r²SCAN run on one Ni interstitial in porous carbon-doped oxide (SiCOH) with a methyl-to-Si ratio of 2/3, total charge +1, sample mean over the set of cells (remark: the glass is a bond-switching model) finished: Bader charge of nickel (Ni) at the beginning of the diffusion hop = 0.75 e, total spin magnetic moment at the initial NEB endpoint = 1 Bohr magnetons, distance from Ni to its nearest atom at the start of migration = 2.03 Å, strain energy of the amorphous host at the initial state of the hop = 0.73 eV
r²SCAN run on rhodium silicide (space group Pnma), nickel interstitial finished: QTAIM atomic charge q(Ni) = -0.96 e, Ni magnetic moment = 0 Bohr magnetons, trace of the relaxation volume tensor = 11.9 Å3, shortest Ni-Si interatomic distance = 2.10 Å, shortest Ni-Rh interatomic distance = 2.49 Å
r²SCAN run on Ta (space group P42/mnm), Ni migration by the interstitial mechanism finished: net Bader charge of the Ni atom in the transition state = -1.33 e, magnetic moment of Ni at the transition state = 0 Bohr magnetons, relaxation volume at the saddle point = 15.2 Å3, d_min(Ni-Ta) at the TS = 2.21 Å
r²SCAN run on single Ni impurity atom in low-density glassy SiO₂, q = 0, ensemble mean over amorphous models, lowest-energy site in each (remark: the glass is a bond-switching model) finished: Bader effective charge of Ni, positive for electron loss = 0.12 e, net spin magnetization = 0.0 Bohr magnetons
r²SCAN run on excess Ni atom dissolved in OSG (SiCOH) with 1 methyl : 3 Si, total charge +1, sample mean over the set of cells (remark: the glass is a bond-switching model) finished: Bader charge of nickel (Ni) at the beginning of the diffusion hop = 0.75 e, total spin magnetic moment at the initial NEB endpoint = 1 Bohr magnetons, distance from Ni to its nearest atom at the start of migration = 2.03 Å, strain energy of the amorphous host at the initial state of the hop = 0.72 eV
r²SCAN run on Ni interstitial in a-Si₄O₅N₂, total charge +1, sample mean over the set of cells (remark: a learned potential made the glass) finished: Q_Bader(Ni) at the saddle point of the migration path = 0.77 e, total spin magnetic moment at the top of the migration barrier = 1 Bohr magnetons, minimum Ni–neighbour separation at the saddle point of the migration path = 2.04 Å, deformation energy of the glass at the diffusion transition state = 0.67 eV
r²SCAN run on OsAl (space group Pm-3m), substitutional nickel on the aluminum site finished: QTAIM atomic charge q(Ni) = 0.17 e, Ni magnetic moment = 0 Bohr magnetons, trace of the relaxation volume tensor = -2.6 Å3, shortest Ni-Os interatomic distance = 2.55 Å, shortest Ni-Al interatomic distance = 3.00 Å
r²SCAN run on interstitial Ni atom in hydrogenated amorphous carbon (a-C:H) containing 36 at.% H, q = +1, ensemble mean over amorphous models, lowest-energy site in each (remark: the glass is a bond-switching model) finished: Bader effective charge of Ni, positive for electron loss = 0.64 e, net spin magnetization = 1 Bohr magnetons
r²SCAN run on zirconium monocarbide (space group Fm-3m), interstitial nickel (Niᵢ) diffusion finished: net Bader charge of the Ni atom in the transition state = -0.16 e, magnetic moment of Ni at the transition state = 0 Bohr magnetons, relaxation volume at the saddle point = 16.3 Å3, d_min(Ni-C) at the TS = 1.82 Å, d_min(Ni-Zr) at the TS = 2.12 Å
r²SCAN run on Ni interstitial in a-ZrSiO₄, q = +2, ensemble mean over amorphous models, lowest-energy site in each (remark: a learned potential made the glass) finished: Bader effective charge of Ni, positive for electron loss = 1.31 e, net spin magnetization = 2 Bohr magnetons
r2SCAN on r2SCAN+rVV10 geometries run on bare, unpassivated NiSi(010) (space group No. 62, Pnma setting, b shortest), surface Ni atom (bonded to 4 Si, and to O of the adsorbate; 0.1 Å above the adsorbate-free surface's top heavy atom) beside intact adsorbed Si(OEt)4, coverage = 0.44/nm2 (remark: the thin slab distorts; the surface is metastable, as it has a lower form) finished: ground-state Bader charge of Ni = -0.34 e, QTAIM charge of Ni in the presence of the core hole, including the hole's charge = 0.03 e
r²SCAN run on niobium monocarbide (space group Fm-3m), vacancy-mediated migration of nickel, substitutional on the C site, paired with V_C finished: net Bader charge of the Ni atom in the transition state = -0.89 e, magnetic moment of Ni at the transition state = 0 Bohr magnetons, relaxation volume at the saddle point = 11.5 Å3, d_min(Ni-C) at the TS = 1.98 Å, d_min(Ni-Nb) at the TS = 2.34 Å